DFT-r2SCAN run on BaPtGe2Si (I4mm) finished: imaginary part of the dielectric constant due to interband transitions at 0.5 eV = 57, imaginary part of the dielectric constant due to interband transitions at 0.75 eV = 24, imaginary part of the dielectric constant due to interband transitions at 1 eV = 29, imaginary part of the dielectric constant due to interband transitions at 1.25 eV = 26, imaginary part of the dielectric constant due to interband transitions at 1.5 eV = 14, imaginary part of the dielectric constant due to interband transitions at 2 eV = 15
r²SCAN+rVV10 run on C16H21AlClN (P-1) finished: shortest N–H distance = 1.03 Å, shortest H–C distance = 1.08 Å, shortest C–C bond length = 1.39 Å, shortest Al–C distance = 1.95 Å, shortest Al–Cl distance = 2.22 Å
DFT-r2SCAN run on α-praseodymium metaborate finished: C11 = 192 GPa, C12 = 83.8 GPa, C13 = 112 GPa, C22 = 255 GPa, C23 = 116 GPa, C33 = 221 GPa
DFT-r2SCAN run on Zr3NbPd2 (P4/mmm) finished: imaginary part of the dielectric constant due to interband transitions at 3 eV = 11, imaginary part of the dielectric constant due to interband transitions at 5 eV = 11
r²SCAN+rVV10 run on C26H20N2O2S4 (P-1) finished: C 2p PDOS per atom integrated over occupied states = 2.7, VBM-referenced center of mass of the occupied C 2p partial DOS = -5.42 eV, H 1s PDOS per atom integrated over occupied states = 0.7, VBM-referenced center of mass of the occupied H 1s partial DOS = -5.82 eV, O 2p PDOS per atom integrated over occupied states = 4.6, VBM-referenced center of mass of the occupied O 2p partial DOS = -4.48 eV
DFT-r2SCAN run on La3Cu2Ag4 (C2/m) finished: reflectance at 450 nm = 45 %, reflectance at 550 nm = 56 %, reflectance at 633 nm = 70 %, reflectance at 650 nm = 73 %
DFT-HSE06 run on Mg5SnO4(BO3)2 (C2/m) finished: computed energy gap including spin-orbit interaction = 5.91 eV
r²SCAN shifted to the HSE06 gap run on sodium cuprate(III) (C2/m) finished: long-wavelength limit of the optical refractive index n_∞ = 2.13, high-frequency dielectric constant ε_∞ = 4.53, n(589 nm) = 2.26, optical birefringence (λ → ∞) = 0.853, birefringence at 589 nm = 1.025, direct absorption edge (α = 1 μm⁻¹) = 2.95 eV